Calculated properties

* gas-phase reaction BiBr3 → BiBr2 + Br: CCSD(T)//PBE0-D3(BJ) (remark: not checked against measurements) bond-breaking enthalpy at 298 K 241.2 kJ mol⁻¹
* gas-phase reaction BHBr2 → BHBr + Br: optB88-vdW//PBE0-D3(BJ) (remark: not checked against measurements) Δ<sub>r</sub>H(298 K) 418.3 kJ mol⁻¹
* the gas-phase dissociative ionization e⁻ + AlH(NHtBu) → Al(NHtBu) + H⁺ + 2 e⁻: ωB97M-V//ωB97X-D3(BJ) (remark: not checked against measurements) reaction threshold energy from thermochemistry at 0 K 15.08 eV
* organosilicate glass (SiCOH) with two methyl groups to three Si (modelled as Si27C18O45H54), one Ar atom, at one cell's bottleneck, centred 1.54 Å from the nearest atom of the undisturbed glass, closest contact Ar to H 2.60 Å: r2SCAN on r2SCAN+rVV10 geometries (remark: not checked against measurements; the glass is a bond-switching model) permeation barrier (highest point on the lowest-barrier path through the glass, relative to the free gas) 0.46 eV, diffusion energy barrier ΔE<sub>diff</sub> (top of the easiest pathway through the glass, with the lowest-energy site as zero) 0.53 eV
* fluorine-on-oxygen substitutional defect in amorphous indium-gallium-zinc oxide (In:Ga:Zn molar ratio of 2:1:3), site-averaged: DD-PBE0 (remark: a learned potential made the glass; not checked against measurements; some of its traps are shallow in r2SCAN, and may ionise in a larger cell) (1−/1+) defect level below the bottom of the conduction band -0.65 eV
* bare W(110) surface, reaction Hf(NMe2)4 → C8H23HfN4* + H* (by C-H scission; Hf(NMe2)4 = tetrakis(dimethylamido)hafnium) at a full inhibitor layer of HCOOH (bound by HCOOH → CHO2* + ½ H2; 7.4 per nm²), slab cell with a surface area of 1.48 nm²: r2SCAN+rVV10 (remark: not checked against measurements; the inhibitors move aside, over an unknown barrier) saddle-point energy relative to the isolated reactants 0.04 eV, activation energy E<sub>a</sub> referenced to the adsorbed state 1.26 eV, ΔE<sub>TS</sub>, inhibited minus uninhibited surface, each at its best site 3.66 eV, E(adsorbed products) − E(separated reactants) -1.03 eV
* free-standing (101) slab of polar orthorhombic (Pca21) ZrO<sub>2</sub> with 8 cation layers, polar c axis, Cl⁻ adsorption on the positive face and H⁺ adsorption on the negative face, 1 of each per 37 Å² surface cell: r2SCAN+rVV10 (remark: not checked against measurements) bulk-referenced out-of-plane strain between cation planes 1 and 2 (labeled from the face with positive bound polarization charge) -10.3 %, bulk-referenced out-of-plane strain between cation planes 2 and 3 (labeled from the face with positive bound polarization charge) 3.5 %, bulk-referenced out-of-plane strain between cation planes 3 and 4 (labeled from the face with positive bound polarization charge) -3.4 %, bulk-referenced out-of-plane strain between cation planes 4 and 5 (labeled from the face with positive bound polarization charge) 2.3 %, bulk-referenced out-of-plane strain between cation planes 5 and 6 (labeled from the face with positive bound polarization charge) -2.3 %, bulk-referenced out-of-plane strain between cation planes 6 and 7 (labeled from the face with positive bound polarization charge) 5.2 %
* oxygen-deficient Al-doped rutile TiO<sub>2</sub> (2 Ti-site Al and 1 O vacancy in 16 f.u.), (110) film with 50% of its lattice mismatch to SnO<sub>2</sub> taken up as strain, most stable arrangement identified, monoclinic Cm, axes as in ideal rutile, taking a ≤ b: GGA-PBEsol (remark: the same calculation in r2SCAN+rVV10 missed its lab check; the rutile cell can't hold a distortion that may lower it; for one orientation of the dopants; the cell is polar, so this may be a frozen ferroelectric's response; r2SCAN+rVV10 missed a lab check of how strain shifts anatase's soft mode; undoped rutile TiO2 comes out much too soft) a-axis soft-mode frequency 57 cm-1, soft-mode wavenumber along b 57 cm-1, frequency of the soft mode polarized along c 62 cm-1, ratio of the soft-mode dielectric strength to the ionic permittivity along a 0.50, fraction of the b-axis ionic permittivity due to the soft mode 0.50, soft-mode share of the c-axis lattice permittivity 0.41
* Ga<sub>2</sub>O<sub>3</sub> in the amorphous phase, Ga atom (bonded to 4 O and 1 H; to 5 O without the defect; 1.92 Å from the defect) at an O vacancy holding one H (charge +1; as H on metal; the missing O was bonded to 4 Ga; nearest metals Ga at 1.8 Å, Ga at 2.1 Å, Ga at 2.2 Å, Ga at 2.3 Å and Ga at 3.4 Å): r²SCAN (remark: such values missed their lab check; a learned potential made the glass) gallium-71 quadrupolar coupling C_Q 14.7 MHz, asymmetry η<sub>Q</sub> of the quadrupole coupling tensor 0.54
* dissociation of IrO(hfac)* into IrO* and hfac* on Ir(211), hfac: hexafluoroacetylacetonate: RPBE//rev-vdW-DF2 (remark: this method puts whole depositions too far uphill) Δ<sub>r</sub>E for separately adsorbed species -1.07 eV
* gas-phase dissociative ionization e⁻ + triaz → (CH3)2CHNNNC(CH3)2 + H⁺ + 2 e⁻, parent molecule: the neutral radical of the 1,3-diisopropyltriazenido ligand: ωB97M-V//ωB97X-D3(BJ) (remark: not checked against measurements) reaction threshold energy from thermochemistry at 0 K 14.91 eV
* individual Ga atom on a free-standing 1H-WS<sub>2</sub> membrane with a hole of one W atom and the six S atoms bonded to it: r2SCAN+rVV10 (remark: this method missed its lab check; the empty opening is metastable) binding strength at the deepest site, measured from the isolated atom (positive if bound) 6.54 eV, energy at the most stable site relative to bulk Ga -3.51 eV, energy at the global minimum site vs. adatom on the pristine sheet -5.58 eV
* gas-phase reaction Hf(OMe)3(OEt) → Hf(OH)(OMe)3 + C2H4: transition-state theory on CCSD(T)//PBE0-D3(BJ) (remark: not checked against measurements) log10[k∞(200 °C)/s⁻¹] -17.4, log10[k∞(300 °C)/s⁻¹] -11.9, log10[k∞(400 °C)/s⁻¹] -8.0
* one Ni atom filling a monovacancy 2.1 Å beneath the Ru(0001) surface: RPBE on rescaled rev-vdW-DF2 geometries (remark: the same calculation in rev-vdW-DF2 missed its lab check on pure metals) energy change on replacing one Ru with Ni (solid Ru and ferromagnetic solid Ni reservoirs) 0.44 eV, impurity segregation energy, E(this site) − E(same site type 4.2 Å deep) 0.15 eV
* gas-phase ion-pair formation e⁻ + AlH2(NEtMe) → AlH(NEtMe)⁺ + H⁻ + e⁻: PBE0-D3(BJ)//ωB97X-D3(BJ) (remark: not checked against measurements) reaction threshold energy from thermochemistry at 0 K 9.12 eV
* a-In–Ga–Zn–O with cation ratio In:Ga:Zn = 1:1:4, Zn atom (with a share of the trapped electrons; neighbours O at 1.97, 2.02 and 2.14 Å; nearest metal Zn at 2.55 Å; 1.67 Å from the defect) at an O vacancy (charge 0; the missing O was bonded to 4 Zn; nearest metals Zn at 1.7 Å, Zn at 1.9 Å, Zn at 1.9 Å, Zn at 3.0 Å and In at 3.4 Å): HSE06 on r2SCAN geometries (remark: such values missed their lab check; a learned potential made the glass) ⁶⁷Zn quadrupole coupling constant (C_Q) 23.5 MHz, asymmetry η<sub>Q</sub> of the quadrupole coupling tensor 0.50
* Al(CH<sub>3</sub>CH(CH<sub>2</sub>)CH<sub>3</sub>)(Cp)* → Al(Cp)* + CH<sub>3</sub>CH(CH<sub>2</sub>)CH<sub>3</sub>* on Al/Co-terminated CoAl(110): harmonic transition-state theory on r2SCAN+rVV10//rev-vdW-DF2 (remark: the same calculation in rev-vdW-DF2 missed its lab check on barriers; the program warned about an electronic state; a much lower path may exist; the slab's lower magnetic state isn't used) 200 °C forward rate constant, log10(k/s⁻¹) -4.9, 300 °C forward rate constant, log10(k/s⁻¹) -1.6, 400 °C forward rate constant, log10(k/s⁻¹) 0.8
* a 3-atom Mo cluster on α-cristobalite SiO2(101) with 4.9 Si-H per nm²: r2SCAN+rVV10 (remark: this method missed its lab check; reactions weren't searched for, so a lower one may exist) energy of the surface-bond-breaking configuration relative to the lowest-energy intact configuration -3.46 eV
* gaseous MoSF4, name: tetrafluorosulfidomolybdenum: ωB97M-V//ωB97X-D3(BJ) energy of the rearranged cation relative to the cation at the neutral geometry -1.12 eV, E(anion, optimized) − E(anion, neutral geometry) -0.47 eV
* silver (#225), migration of a substitutional Sn impurity atom into a neighboring V_Ag, migration path of 2.9 Å, initial-to-final site vector (0, 0.5, 0.5) in crystal coordinates: PBEsol + a wind-force scattering model (remark: the same calculation in r2SCAN missed its lab check) electron-wind coefficient K = Z*<sub>wind</sub> ρ for current along the jump (negative for a push along the electron flow) -375 μΩ-cm
* β-silicon nitride, silicon-site magnesium (Mg<sub>Si</sub>), total magnetization (μB): 2 for q = 0, 1 for q = -1: HSE (1−/0) defect level above the top of the valence band 0.53 eV, (1−/0) defect level below the bottom of the conduction band 5.23 eV
* isolated neutral P–I atom pair, unrestricted formalism, lowest electronic state obtained: scalar-relativistic r2SCAN 2M_S at R = 0.25 Å 0.00, 2M_S at R = 0.3 Å 2, 2M_S at R = 0.35 Å 2, 2M_S at R = 0.4 Å 0.00, 2M_S at R = 0.45 Å 2, 2M_S at R = 0.5 Å 4
* metathesis reaction TiF<sub>4</sub> + BH<sub>3</sub> → TiHF<sub>3</sub> + BH<sub>2</sub>F in the gas phase: collision-limit rate theory on r2SCAN-D4//ωB97X-D3(BJ) (remark: not checked against measurements; no saddle was found, and the real rate may be far lower) upper limit to log₁₀ k at 100 °C (high-pressure limit, k in cm³ molecule⁻¹ s⁻¹) -16.3, upper limit to log₁₀ k at 200 °C (high-pressure limit, k in cm³ molecule⁻¹ s⁻¹) -14.5, upper limit to log₁₀ k at 300 °C (high-pressure limit, k in cm³ molecule⁻¹ s⁻¹) -13.3, upper limit to log₁₀ k at 400 °C (high-pressure limit, k in cm³ molecule⁻¹ s⁻¹) -12.5
* (0001) LaF<sub>3</sub>, ligand transfer F* + AlCl(CH3)2 → CH3* + AlFCl(CH3), which hands CH3 to a top La atom (originally bonded to 9 F), A = 1.33 nm² per surface cell: HSE06-D3(BJ)//r2SCAN+rVV10 (remark: not checked against measurements) adsorption energy E<sub>ads</sub> prior to reaction, with negative values for exothermic adsorption -2.01 eV, overall reaction energy, separated reactants to separated products 1.02 eV, reaction energy with products still adsorbed, relative to the separated reactants 0.01 eV, reaction energy of the product desorption step 1.01 eV
* a-In–Ga–Zn–O with cation ratio In:Ga:Zn = 1:3:2, Zn atom (neighbours O at 1.91, 1.93, 1.93 and 2.04 Å; nearest metal Zn at 2.90 Å; 3.13 Å from the defect) at interstitial H (charge 0; as H on metal; nearest metals Zn at 1.8 Å, Ga at 1.9 Å, Ga at 2.8 Å, Ga at 2.8 Å and Zn at 3.1 Å): HSE06 on r2SCAN geometries (remark: a learned potential made the glass; this form is never the stable one in HSE06) s-orbital spin population in the atom's PAW sphere -0.003 electrons, p component of the local spin magnetization in the PAW sphere -0.003 electrons, net spin of d character in the atom's projector augmented-wave sphere 0.011 electrons
* dissociation of InH(NH<sub>2</sub>)⁺ into InH⁺ and NH<sub>2</sub> in the gas phase: ωB97M-V//ωB97X-D3(BJ) (remark: not checked against measurements; a structure keeps a stray imaginary mode) D(0 K) 3.08 eV
* amorphous In-Ga-Zn oxide (In:Ga:Zn = 1:2:1), Ga atom (neighbours O at 1.80, 1.85 and 1.89 Å; nearest metal Ga at 2.83 Å; 1.79 Å from the defect) with the most spin in its sphere at an O vacancy (charge +1; the missing O was bonded to 3 Ga; nearest metals Ga at 1.8 Å, Ga at 1.8 Å, Ga at 2.4 Å, Ga at 3.3 Å and Zn at 3.4 Å): HSE06 on r2SCAN geometries (remark: a learned potential made the glass; this form is never the stable one in HSE06) s-orbital spin population in the atom's PAW sphere 0.065 electrons, p component of the local spin magnetization in the PAW sphere 0.090 electrons, net spin of d character in the atom's projector augmented-wave sphere 0.013 electrons
* Si<sub>0.5</sub>Ge<sub>0.5</sub>(100)(2×1) surface with one hydrogen atom bonded to each end of every dimer, surface Ge atom (bonded to H and 2 Ge; 0.3 Å above the adsorbate-free surface's top heavy atom) beside intact adsorbed 1,3-dimethylimidazol-2-ylidene, surface coverage 0.82 nm⁻²: r2SCAN ΔSCF on r2SCAN+rVV10 geometries (remark: one random arrangement of the alloy; a 3p hole stands in for the 3d one; at best metastable, as a reacted form is lower; a bond of the surface opens) Ge 3d5/2 BE (vs. E<sub>vac</sub> of the adsorbate-free surface, one-point calibration to experiment) 32.85 eV, Ge 3d5/2 BE shift from the substrate signal -0.79 eV, Ge 3d5/2 core-level shift excluding final-state screening, relative to the same line of the substrate -0.93 eV, final-state contribution to the Ge 3d5/2 core-level shift relative to the substrate peak 0.14 eV
* BFCl<sub>2</sub> → BFCl + Cl (gas phase): B2GP-PLYP-D3(BJ)//ωB97X-D3(BJ) (remark: not checked against measurements) D_0 5.08 eV
* a-Si:H supercell of composition H<sub>12</sub>Si<sub>108</sub> (hydrogen atomic fraction 10%), reaction Si-H + H2 → Si-H + H2 of one molecule with one Si-H bond, at one 1.5 Å bond picked for a low transition state, with the attacked Si bonded to 1 H and 3 Si, and the leaving H to 1 Si: r2SCAN+rVV10 (remark: a learned potential made the glass; other bonds change too; some cells of the glass have a lower form; the highest of 2 saddles; a higher saddle may lie on the way) zero-point correction to E<sub>TS</sub>, with the free gas and the empty glass as reference 0.05 eV
* C<sub>2</sub>H<sub>2</sub>* dissociation to 2 CH* on the Si termination of Mo<sub>5</sub>Si<sub>3</sub>(110): r2SCAN+rVV10//rev-vdW-DF2 (remark: not checked against measurements) Δ<sub>r</sub>E for separately adsorbed species 0.10 eV
* the gas-phase dissociation SiMe3(CF3) → SiMe2(CF3) + CH3: PBE0-D3(BJ)//ωB97X-D3(BJ) (remark: not checked against measurements) D_0 3.86 eV